Calculated properties

GeNb2SiSb2 (P-4m2), neutral Ge interstitial, 24-atom cell
functional: r²SCAN
electronic DOS in a window of about ±0.4 eV centered on the Fermi energy: 0.376 states/eV per atom

rocksalt indium monophosphide (Fm-3m), scandium-on-indium substitution, 1/16 substitution
functional: r²SCAN
ΔE_sub: -2.52 eV

Hf3VSe6Te2 (Pm)
functional: HSE06+D3(BJ)
calculated energy band gap: 0.00 eV

BaRuIrAs2, (100) film, about 8 Å thick
functional: PBEsol
cell length a: 4.091 angstrom
b: 12.47 angstrom
average nearest-neighbor distance ⟨dNN⟩: 2.575 angstrom
thickness between the outermost atoms: 6.931 angstrom

orthorhombic Ca1 O5 V2 (Pmmn), cerium-on-vanadium substitution, 1/8 substitution
functional: PBEsol
cell length a: 3.617 angstrom
b: 11.31 angstrom
unit-cell edge length c: 4.873 angstrom
average distance from the dopant site to its nearest neighbor: 2.009 angstrom
volume change per atom: 1.562 %

tetragonal Ag1 Au1 Ba1 Ge2 (I-4m2)
functional: r2SCAN+SOC
atomic volume: 22.7 Å³ per atom

orthorhombic barium monouranate (BaUO4) (Pbcm), neutral vacancy on the oxygen sublattice (site 2 of 3), 24 atoms per supercell, pure elements as reference
functional: SevenNet-l3i5+D3(BJ) (machine-learned potential)
ΔEf: 4.85 eV

Ti2WCo3Al3 (Amm2)
functional: PBEsol
calculated energy band gap: 0.00 eV

trigonal Mo2 Se6 Ti1 (P3m1), neutral vacancy on the molybdenum sublattice (site 1 of 2), 36 atoms per supercell
functional: MS1
electronic DOS in a window of about ±0.4 eV centered on the Fermi energy: 0.370 states/eV per atom

monoclinic bismuth pyrotitanate (Bi2Ti2O7) (C2/m), (1 1 0)-oriented surface, 11.2 Å thick film
functional: r2SCAN+D3(BJ)
valence band maximum below the vacuum level: 6.31 eV

TaWSi (Pnma), Nb substituting for Ta, 1 in 8
functional: LDA
remark: doubtful: it includes the strain energy of another functional's geometry
ΔE_sub: -0.14 eV

Ga5Al3TeSe7 (P3m1), Sb substituting for Se (site 4 of 7), 3.57% Sb
functional: r2SCAN+D3(BJ)
cell length a: 3.814 angstrom
unit-cell edge length c: 32.30 angstrom
average distance from the dopant site to its 3 nearest neighbors: 2.563 angstrom
volume change per atom: 0.162 %